Ru3PtPd2Si3 in Pm, Ag substituting for Pt, 1 in 4 by MACE-MPA-0 (machine-learned potential) (remark: doubtful: it relaxed to a cell whose proportions differ from the given one's by over 8%) => substitutional energy 1.56 eV
CdO3SnZn in P21/m, No. 11 by r2SCAN+D3(BJ) => heat of formation -1.38 eV per atom
Ba5Ca in P4/mmm, No. 123, neutral He in an interstitial position (He_i), Ca-rich environment, 24 atoms per supercell by r2SCAN+SOC (remark: doubtful: it includes the strain energy of another functional's geometry) => formation enthalpy 0.68 eV
Au2Ca3Sr4(010) surface in C2/m, No. 12, 4.1 Å thick layer by BEEF-vdW (remark: doubtful) => density of states within about 0.2 eV of the Fermi energy 0.621 states/eV per atom
CdNaO2Rb in C2/c, No. 15 by AM05 => CBM effective mass 0.31 m_0
CdZn4Se4Te in I-4m2, (100) surface, 8.2 Å film by mBEEF => E_vac − E_CBM 3.87 eV
Mo2Ta2W in Fmm2, No. 42, neutral antisite Ta on the W sublattice (Ta_W), calculated in a cell of 35 atoms by BEEF-vdW => density of states within about 0.4 eV of the Fermi energy 0.653 states/eV per atom
Ge4Pt2Rh in C2/m, No. 12 by r²SCAN => atomic volume 16.8 Å³ per atom
cubic O3Y2 in Ia-3, No. 206, Cd at the Y position (Cd_Y) (site 1 of 2), sublattice concentration 1/16 by r²SCAN => total spin moment per cell 1 Bohr magnetons, largest local spin magnetic moment μ_spin 0.128 Bohr magnetons
NbSe4Y in I41/a, No. 88 by TM => heat of formation -1.03 eV per atom
GaMgNiSr in R3m, No. 160, Ba at the Sr position (Ba_Sr), sublattice concentration 1/8 by GGA-PBEsol => substitutional energy 0.15 eV
Cr6Ta7(10-11) surface in R-3m, No. 166, 4.2 Å thick layer by HSE => density of states within about 0.2 eV of the Fermi energy 0.842 states/eV per atom